Computed values

hydroxylated monoclinic ZrO₂(1̄11) surface (4.5 bridging OH/nm²), surface Zr atom (bonded to 6 O, and to N of the adsorbate; 1.5 Å below the adsorbate-free surface's top heavy atom) beside intact adsorbed SiMe3(NMe2), surface concentration Γ = 0.75 nm⁻² by r²SCAN on r²SCAN+rVV10 geometries (remark: a bond of the surface opens) → Bader charge of Zr (ground state) 2.65 e, Bader charge of Zr (with the core hole, counting its charge) 2.68 e
amorphous ZrO₂ sandwiched between two Pt(111) electrodes, Zr atom (bonded to 5 O at 2.04 to 2.15 Å and 2 Pt at 2.83 to 3.41 Å; 2.5 Å into the amorphous ZrO2 from the electrode's outer plane) in a stack by DFT-r2SCAN (remark: one small model of the interface) → Bader charge of Zr (ground state) 2.57 e, gain of electrons on the atom with a core hole (in the bands within about 1 eV of the Fermi level) 0.18
α-quartz silica (P3₂21), Zr-O pair (Zr_{Si}–Oᵢ), charge -2, atom: Zr with 5 O at 1.96 to 2.04 Å, part of the defect by DFT-r2SCAN → Bader charge of Zr (ground state) 2.68 e
HZO (HfZrO₄) (Pc), Al-Al pair (Al_{Hf}–Al_{Zr}), polar orthorhombic, layer-by-layer Hf/Zr ordering on (001), defect charge -2 by DFT-r2SCAN → Bader charge of Zr (one atom 2.8 Å from the defect's centre) 2.66 e, Bader charge of Hf (one atom 3.0 Å from the defect's centre) 2.65 e, Bader charge of O (one atom 3.2 Å from the defect's centre, the lower in value of 2 sorts there) -1.35 e, Bader charge of O (one atom 3.2 Å from the defect's centre, the higher in value of 2 sorts there) -1.27 e, Bader charge of O (one atom 3.4 Å from the defect's centre) -1.39 e, Bader charge of O (one atom 3.7 Å from the defect's centre) -1.42 e
gaseous zirconium tetrafluoride (ZrF4), Zr atom (bonded to 4 F), single molecule in vacuum by r²SCAN on r²SCAN+rVV10 geometries → Bader charge of Zr (ground state) 2.73 e, Bader charge of Zr (with the core hole, counting its charge) 2.93 e
TiN(111)/Hf₀.₅Zr₀.₅O₂ (orthorhombic)/TiN(111) + 5.6 O/nm², Zr atom (bonded to 1 H at 1.91 Å and 7 O at 2.11 to 2.44 Å; bonded to the added H; 2.8 Å into the orthorhombic Hf0.5Zr0.5O2 from the electrode's outer plane that the polarization points away from) at interstitial H (2.2 Å into the orthorhombic Hf0.5Zr0.5O2 from the electrode's outer plane that the polarization points away from) in a stack by DFT-r2SCAN (remark: one small model of the interface; the oxide has a head-to-head domain wall) → Bader charge of Zr (ground state) 2.58 e
Al3Sc (Pm-3m), Zr on Al's site at the coherent twin boundary on (111) by DFT-r2SCAN → Bader charge of Zr (on the site nearest the fault plane) 0.51 e, distance from Zr to its nearest atom (on the site nearest the fault plane) 2.849 Å, Bader charge of Zr (far from the fault) 0.52 e, distance from Zr to its nearest atom (far from the fault) 2.887 Å, relaxation volume (far from the fault) 13.6 Å³